DFT results

According to PBEsol, CuFePtNi3 in P4mm has a magnetic moment of 0.76 μ_B/atom.
According to HSE06, MnBiSbO6 in P312 has a magnetic moment of 0.56 μ_B/atom.
According to PBEsol, Fe2Pd4CuPt in Cmmm (at 12 GPa) has a magnetic moment of 0.93 μ_B/atom.
At the HSE06 level, CrZrCN in R3m (remark: not the ground state) shows a magnetic moment of 0.73 μ_B/atom.
According to PBEsol+SOC, AgMn2GaTe4 in I-42m (remark: not the ground state) has a magnetic moment of 1.24 μ_B/atom.
According to optB88-vdW, Y2Mn2CSi2 in C2/m (pressure: 1.5 GPa) has a magnetic moment of 0.25 μ_B/atom.
According to LDA (VWN), EuIr3B2 in P6/mmm has a magnetic moment of 1.11 μ_B/atom.
According to HSE06, Ba3CaFeRuO9 in P3m1 has a magnetic moment of 0.40 μ_B/atom.